DFT results

r2SCAN run on Ba₃MgAu₅ (#189) finished: surface energy of the most stable facet and termination = 0.50 J m⁻²
r²SCAN+U run on ScVO₄ (#13) finished: ΔHf = -3.01 eV/atom